Simulation summary

crystal & symmetry & case & method & remark & result \\
\hline
MoRuGe4 & P21/m & (010) surface, 5.2 Å film & GGA-PBEsol & - & work function 4.58 eV \\
manganese metagermanate & No. 15 & (001) slab, t$_{film}$ = 5.2 Å & LDA & not the ground state & ionization potential 5.03 eV \\
La$_{2}$Cr$_{2}$C$_{3}$ & No. 12 & substitutional Mo impurity at the Cr site, substituted fraction x = 1/8 & GGA-PBEsol & - & density of states within about 0.4 eV of the Fermi level 0.663 states/eV per atom \\
Cd4AsSe2I & I-42m & (100) surface, 12.4 Å film & GGA-PBEsol & - & electron affinity 4.08 eV \\
LaNiCu$_{2}$ & No. 160 & neutral vacancy on the Cu sublattice (10-fold site), 32-atom supercell, referenced to the pure elements & GGA-PBEsol & - & defect formation energy 0.81 eV \\
Sr$_{2}$AuIn$_{7}$ & No. 35 & substitutional Ba impurity at the Sr site (next to 16 In), substituted fraction x = 1/6 & rev-vdW-DF2 & - & density of states within about 0.4 eV of the Fermi level 0.319 states/eV per atom \\
PdNiSn$_{2}$ & No. 164 & (10$\bar{1}$0) slab, t$_{film}$ = 10.4 Å & r²SCAN & - & mean distance to the nearest neighbour 2.592 Å; distance between the film's outermost nuclei 9.011 Å; shortest distance between two atoms 2.554 Å \\
ordered Cd$_{0.8}$Hg$_{0.2}$O & No. 87 & (001) slab, t$_{film}$ = 4.7 Å & HSE06 & doubtful & electron affinity 4.83 eV \\
Rb4Zn2PbSn & Amm2 & - & HSE06 & - & calculated band gap 0.78 eV \\
OsRuP$_{4}$ & No. 10 & (110) slab, t$_{film}$ = 12.6 Å & GGA-PBEsol & - & work function 5.03 eV \\
CaRu$_{2}$BGe$_{2}$ & No. 123 & neutral antisite Ca on the Ru sublattice, 24-site supercell & SCAN & - & density of states within about 0.4 eV of the Fermi level 0.290 states/eV per atom \\
TiRh & - & (001) slab, around 8 Å in thickness & LDA & - & work function 4.26 eV \\